We ran HSE06 on r2SCAN geometries on a Zn atom (bonded to 4 O; to 5 O without the defect; 3.31 Å from the defect) at an O vacancy (charge +2; the missing O was bonded to 1 In, 1 Ga and 2 Zn; nearest metals Ga at 2.0 Å, Zn at 2.1 Å, Zn at 2.6 Å, In at 2.7 Å and Zn at 3.2 Å) in amorphous multicomponent oxide with In, Ga and Zn cations in a mole ratio of 1:1:4 (remark: such values missed their lab check; a learned potential made the glass; includes a lasting rearrangement of the glass) and found that its ⁶⁷Zn quadrupole coupling C_Q (eQV_zz/h) is 30.6 MHz. We ran B2GP-PLYP-D3(BJ)//ωB97X-D3(BJ) on the gas-phase ion-pair formation e⁻ + Fe(CO)3(NCMe) → Fe(CO)2(NCMe)⁻ + CO⁺ + e⁻ (NCMe: acetonitrile) (remark: not checked against measurements; spin-contaminated) and found that its thermochemical threshold E_th(0 K) is 15.31 eV. When the breaking of the silicon-silicon bond in Si(SiH3)F2-SiH3 (a molecular model of silicon) by the F⁻ ion in water (extra explicit waters: 3, etchant: 1 M, mechanism: associative) is calculated with B3LYP-D4/C-PCM (remark: this method missed its lab check), the G(top) − G(bottom) at 25 °C for the two points that set the ωB97M-V barrier is 76.3 kJ mol⁻¹. When wurtzite Al0.75Sc0.25N with Y on 16.7% of the cation sites (stress-free, one quasi-random Al28Sc12Y8N48 cell) is calculated with r2SCAN+rVV10, the V per cation is 24.60 Å3, the c/a ratio is 1.509 and the average internal parameter u is 0.4000. We ran HSE06 on interstitial-type H defect near the boundary of non-crystalline Al2O3 on non-crystalline In3GaZn2O8 (5.3 Å inside a-In3GaZn2O8 from interface 1, coordinated by 1 O (q = +1) or by 1 In and 1 Zn (q = -1)) (remark: one site in one model; one charge is only metastable; this method missed its lab check; includes rebonding) and found that its ΔQ (+1/-1) is 15.3 amu^½ Å. When the gas-phase protolysis CoCp(CO)2 + CH3OH → Co(CH3O)(CO)2 + CpH is calculated with PBE0-D3(BJ)//ωB97X-D3(BJ) (remark: the same calculation in ωB97M-V missed its lab check on transition metals' reaction enthalpies), the enthalpy of reaction at 298 K is 139.2 kJ mol⁻¹. When an O atom (in Cl2MoO; bonded to Mo) of the adsorbed product of the step MoO2Cl2 → MoOCl2* + O* on clean Pt(111) surface (adsorbate coverage of 0.94 per nm²) is calculated with PBEsol ΔSCF on r2SCAN+rVV10 geometries (remark: not checked against measurements; the program warned about the relaxation's electronic state; the product may have lower forms), the O 1s BE shift (after adding the work function of the surface without adsorbates, reference: O attached to Mo in MoO2Cl2 vapor) is -2.37 eV. When the bound H–vacancy pair, with the vacancy on the Nb site, in Nb2N (niobium subnitride) (P-31m) (hydrogen with 3 Nb and 1 N in its coordination shell) is calculated with r2SCAN, the shortest H-Nb interatomic distance is 1.93 Å, the shortest H-N interatomic distance is 2.37 Å and the H offset from the closest perfect-lattice Nb position (a vacancy) is 1.45 Å.